DFT results

KNbO3 (P4mm), F substituting for O (next to 2 Nb), 1 in 24 by r2SCAN meta-GGA (remark: doubtful) => ΔE$_{sub}$ -0.95 eV
Zr4SiC2 (Cmcm), B substituting for C, 1 in 8 by r2SCAN+SOC (remark: doubtful: it includes the strain energy of another functional's geometry) => ΔE$_{sub}$ 1.01 eV
Sr2PtPd3 (R-3m), Zn substituting for Pt, 1 in 4 by r2SCAN+rVV10 => ΔE$_{sub}$ 0.61 eV
monoclinic arsenic telluride, B substituting for Te (B$_{\mathrm{Te}}$) (site 3 of 3), sublattice concentration 1/18 by PET-MAD-S 1.6+D3(BJ) (machine-learned potential) => ΔE$_{sub}$ 2.34 eV